First-principles data

r²SCAN+rVV10 predicts that free-standing monolayer 1H-MoS2 with one S vacancy in the upper face (in a periodic sheet of 80 atoms) has a net spin moment of 0.00 μB, a radius of the widest straight channel through the sheet (to the nuclei) of 1.77 Å and a largest displacement of an atom as the defect relaxes of 0.10 Å. HSE06 predicts that O-deficient site (V_O) with added N close to the a-Al2O3/a-InGaZn4O7 interface (depth in a-InGaZn4O7 = 2.2 Å, relative to interface 1) (remark: one site in one model) has a M_tot (spin) for charge state 0 of 1 μB, a shortest bond length of the N atom, to Zn, charge state 0 of 1.931 angstrom, a net atomic charge on the N atom from IAO population analysis, charge state 0 of -1.39 e and a peak single-atom spin from Hirshfeld population analysis, on N, in the 0 charge state of 0.69 μB. HSE06 predicts that an unsaturated bond on a Si atom bonded to three C atoms, close to the interface of Al2O3 on 4H-SiC(0001) (4H-SiC(0001) Si-face/Al2O3, interface no. 1, 0.9 Å on the semiconductor side) (remark: one site in one model) has a M_tot (spin) for charge state 0 of 1 μB, a shortest bond length of the Si atom, to C, charge state 0 of 1.882 angstrom, a net atomic charge on the Si atom from IAO population analysis, charge state 0 of 0.79 e and a peak single-atom spin from Hirshfeld population analysis, on Si, in the 0 charge state of 0.54 μB. HSE06 gives H_i near the Al2O3/Al0.25Ga0.75N(0001) interface (3.8 Å from interface 1 into the amorphous Al2O3 layer, Ga-polar Al0.25Ga0.75N(0001) in contact with a-Al2O3, +1 charge state bonded to 1 O, -1 charge state bonded to 2 Al) (remark: one site in one model) a M_tot (spin) for charge state -1 of 0.00 μB, a shortest bond length of the H atom, to Al, charge state -1 of 1.599 angstrom and a net atomic charge on the H atom from IAO population analysis, charge state -1 of -0.28 e. HSE06 predicts that interstitial hydrogen near the Al2O3/Si(001) heterointerface (6.4 Å into the amorphous Al2O3 from interface 2, the lower (001) face of Si against Al2O3, bonded to 1 O at charge +1, bonded to 2 Al at charge -1) (remark: one site in one model) has a M_tot (spin) for charge state +1 of 0.00 μB, a shortest bond length of the H atom, to O, charge state +1 of 0.971 angstrom and a net atomic charge on the H atom from IAO population analysis, charge state +1 of 0.39 e. HSE06 predicts that an O vacancy with added 2 H near the interface of nitrided SiO2 on the polar faces of 4H-SiC (0.9 Å into the amorphous SiO2 from interface 1, the Si face, (0001), of 4H-SiC against nitrided SiO2) (remark: one site in one model; the passivant doesn't stay bonded at the defect) has a M_tot (spin) for charge state +4 of 0.00 μB. HSE06 gives interstitial H near the interface of SiO2 on Si0.75Ge0.25(001) strained to Si (1.9 Å into the amorphous SiO2 from interface 2, bonded to 1 O at charge +1, bonded to 1 Si at charge -1) (remark: one site in one model) a M_tot (spin) for charge state +1 of 0.00 μB, a shortest bond length of the H atom, to O, charge state +1 of 0.972 angstrom and a net atomic charge on the H atom from IAO population analysis, charge state +1 of 0.44 e. HSE06 predicts that the Zr_Cl substitutional defect in freestanding single-layer β-ZrNCl (remark: a carrier spreads over the cell; such sites, shapes and spins missed their lab check) has a net spin magnetic moment (q = 0) of 1 μB. HSE06 gives Al2O3/GaN(0001) interface with a nearby nitrogen vacancy (depth 6.2 Å in GaN, interface 2 = N-polar (000-1) GaN meeting Al2O3, 4 Ga nearest neighbours) (remark: one site in one model) a M_tot (spin) for charge state +1 of 0.00 μB and a shortest Ga···Ga separation across the vacancy, charge state +1 of 3.17 angstrom. HSE06 predicts that V_O near the interfaces of a Hf0.5Zr0.5O2/SiO2 bilayer on Si(001) (0.4 Å into the amorphous SiO2 from interface 3, the second interface of SiO2 with Hf0.5Zr0.5O2, at a site bonded to 1 Hf + 1 Si + 1 Zr) (remark: one site in one model) has a M_tot (spin) for charge state +2 of 0.00 μB and a shortest distance between neighbouring atoms across the vacancy, Si-Zr, charge state +2 of 3.67 angstrom. HSE06 gives tungsten substituting for gallium together with added hydrogen near the amorphous HfO2/amorphous InGa3Zn2O8 interface (depth in a-InGa3Zn2O8 = 1.5 Å, relative to interface 1) (remark: one site in one model) a M_tot (spin) for charge state +3 of 1 μB and a peak single-atom spin from Hirshfeld population analysis, on W, in the +3 charge state of 0.78 μB. HSE06 predicts that an O vacancy with added H near the interface of amorphous SiO2 on amorphous InGaZnO4 (model 2) (2.3 Å into the amorphous InGaZnO4 from interface 1) (remark: one site in one model; the passivant doesn't stay bonded at the defect) has a M_tot (spin) for charge state +3 of 0.00 μB, a shortest bond length of the H atom, to O, charge state +3 of 0.970 angstrom and a net atomic charge on the H atom from IAO population analysis, charge state +3 of 0.40 e. r2SCAN predicts that interstitial Ga in a-Si:H with 10 at.% H (q = +1, cell-to-cell mean) (remark: a learned potential made the glass; a saddle is unconfirmed) has a total spin magnetic moment at the top of the migration barrier of 0 μB, a nearest-neighbour distance of Ga at the migration saddle point of 2.25 angstrom and a host strain energy at the saddle point of the hop of 0.77 eV. HSE06 predicts that a near-interface O vacancy with 2 incorporated F atoms in an amorphous Al2O3/bixbyite In2O3(001) stack (located in bixbyite-type In2O3 at a distance of 4.7 Å from interface 1) (remark: one site in one model) has a M_tot (spin) for charge state 0 of 0.00 μB. HSE06 predicts that V_N near the Si4O5N2/Si(001) interface (site in the amorphous Si4O5N2 film, 1.0 Å off interface 2, CN = 3 (Si)) (remark: one site in one model; the defect moves or rebonds away from this site) has a M_tot (spin) for charge state 0 of 1 μB, a shortest Si···Si separation across the vacancy, charge state 0 of 2.88 angstrom and a peak single-atom spin from Hirshfeld population analysis, on Si, in the 0 charge state of 0.48 μB. HSE06 predicts that substrate-free 1L-GaSe with one adsorbed Ga atom (remark: such sites, shapes and spins missed their lab check) has a net spin magnetic moment (q = +1) of 0.0 μB, a net spin magnetic moment (q = 0) of 1 μB and a net spin magnetic moment (q = -1) of 0.0 μB. HSE06 gives O-deficient site (V_O) with added H close to the a-HfO2/a-InGaZn4O7 interface (depth in a-HfO2 = 0.2 Å, relative to interface 1) (remark: one site in one model) a M_tot (spin) for charge state +1 of 0.00 μB, a shortest bond length of the H atom, to Zn, charge state +1 of 1.664 angstrom and a net atomic charge on the H atom from IAO population analysis, charge state +1 of -0.49 e. HSE06 gives Si on Hf's site near the interface of HfO2 on Si(001) (interface 2 (bottom Si(001) face against a-HfO2), d = 4.1 Å into the HfO2, site bonded to 7 O atoms) (remark: one site in one model) a M_tot (spin) for charge state 0 of 0.00 μB, a shortest bond length of the Si atom, to O, charge state 0 of 1.574 angstrom and a net atomic charge on the Si atom from IAO population analysis, charge state 0 of 1.75 e. HSE06 predicts that interstitial H near the a-ZrO2/a-SiO2 interface (distance to interface 1 = 1.3 Å, in a-SiO2, CN(O) = 1 at q = +1, CN(Si) = 1 at q = -1) (remark: one site in one model; the H stays a proton, with its electrons on the stack's own atoms) has a M_tot (spin) for charge state 0 of 1 μB, a shortest bond length of the H atom, to O, charge state 0 of 0.975 angstrom, a net atomic charge on the H atom from IAO population analysis, charge state 0 of 0.34 e and a peak single-atom spin from Hirshfeld population analysis, on Si, in the 0 charge state of 0.52 μB. RPBE-D3(0) on r²SCAN+rVV10 geometries predicts that a single N atom interacting with a perfect free-standing monolayer of 1H-WS2 (at its deepest site) (remark: a lower state that displaces an atom of the sheet isn't counted) has a net spin moment of 1 μB. HSE06 predicts that O-deficient site (V_O) with added F close to the a-HfO2/a-In2O3 interface (depth in a-HfO2 = 5.4 Å, relative to interface 1) (remark: one site in one model) has a M_tot (spin) for charge state +1 of 0.00 μB, a shortest bond length of the F atom, to Hf, charge state +1 of 2.112 angstrom and a net atomic charge on the F atom from IAO population analysis, charge state +1 of -0.48 e. HSE06 gives F_S in free-standing monolayer 1T-PtS2 (remark: may be a broken-symmetry spin state; such sites, shapes and spins missed their lab check) a net spin magnetic moment (q = -1) of 0.0 μB. HSE06 gives Br substituting for Se in free-standing monolayer InSe (remark: such sites, shapes and spins missed their lab check) a net spin magnetic moment (q = +1) of 0.0 μB, a Br–In bond length to the nearest neighbor (q = +1) of 2.84 angstrom, a q_Bader(Br), charge state +1 of -0.58 e, a net spin magnetic moment (q = -1) of 0.0 μB, a Br–In bond length to the nearest neighbor (q = -1) of 2.60 angstrom and a q_Bader(Br), charge state -1 of -0.60 e. HSE06 gives Cd_Sn in free-standing monolayer 1T-SnS2 (remark: such sites, shapes and spins missed their lab check) a net spin magnetic moment (q = +2) of 0.0 μB, a Cd–S bond length to the nearest neighbor (q = +2) of 2.41 angstrom, a q_Bader(Cd), charge state +2 of 0.94 e, a net spin magnetic moment (q = +1) of 1 μB, a Cd–S bond length to the nearest neighbor (q = +1) of 2.52 angstrom and a q_Bader(Cd), charge state +1 of 0.93 e. HSE06 gives a Si dangling bond (backed by two O and one Si) with P in place of the Si near the interface of SiO2 on Si(110) (1.4 Å into the amorphous SiO2 from interface 1) (remark: one site in one model) a M_tot (spin) for charge state +1 of 1 μB, a shortest bond length of the P atom, to O, charge state +1 of 1.553 angstrom, a net atomic charge on the P atom from IAO population analysis, charge state +1 of 1.22 e and a peak single-atom spin from Hirshfeld population analysis, on P, in the +1 charge state of 0.49 μB. HSE06+D3(BJ) gives a regular Sn-Al bond with added H near the interface of amorphous Al2O3 on SnO(001) (0.7 Å into the SnO from interface 1) (remark: one site in one model; the passivant doesn't stay bonded at the defect; the defect moves or rebonds away from this site) a M_tot (spin) for charge state +1 of 0.00 μB, a shortest bond length of the H atom, to O, charge state +1 of 0.977 angstrom and a net atomic charge on the H atom from IAO population analysis, charge state +1 of 0.39 e. HSE06 gives free-standing phosphorene monolayer with B at one P site (remark: such sites, shapes and spins missed their lab check) a net spin magnetic moment (q = 0) of 0.0 μB, a B–P bond length to the nearest neighbor (q = 0) of 1.84 angstrom, a q_Bader(B), charge state 0 of 0.57 e, a net spin magnetic moment (q = -1) of 1 μB, a B–P bond length to the nearest neighbor (q = -1) of 1.91 angstrom and a q_Bader(B), charge state -1 of 0.57 e. HSE06 gives an O vacancy with added H and F near the interface of amorphous Al2O3 on amorphous InGaZnO4 (2.4 Å into the amorphous InGaZnO4 from interface 1) (remark: one site in one model) a M_tot (spin) for charge state +2 of 0.00 μB. r2SCAN predicts that an extra La atom in hydrogenated amorphous silicon carbide (SiC:H) with 42% H (q = +1, cell-to-cell mean) (remark: the glass is a bond-switching model) has a total spin moment at the initial state (IS) of the hop of 0 μB, a closest-atom distance from La at the starting site for migration of 2.17 angstrom and a strain energy of the glass in the initial state of migration of 4.06 eV. HSE06 gives O substituting for Cl in free-standing monolayer BiOCl (remark: such sites, shapes and spins missed their lab check) a net spin magnetic moment (q = +2) of 1 μB, a net spin magnetic moment (q = +1) of 0.0 μB, a net spin magnetic moment (q = 0) of 1 μB and a net spin magnetic moment (q = -1) of 0.0 μB. HSE06 predicts that interstitial O near the a-HfO2/a-InGaZnO4 interface (1.8 Å into the amorphous HfO2 from interface 1, bonded to 3 Hf at charge +2, bonded to 1 Ga + 2 Hf + 1 In at charge -2) (remark: one site in one model; its depth differs with its charge) has a M_tot (spin) for charge state -2 of 0.00 μB, a shortest bond length of the O atom, to Ga, charge state -2 of 1.942 angstrom and a net atomic charge on the O atom from IAO population analysis, charge state -2 of -0.82 e. HSE06 predicts that Pt_Pd point defect in a free-standing Cairo-pentagonal PdS2 monolayer (remark: such sites, shapes and spins missed their lab check) has a net spin magnetic moment (q = 0) of 0.0 μB, a Pt–S bond length to the nearest neighbor (q = 0) of 2.30 angstrom and a q_Bader(Pt), charge state 0 of 0.29 e.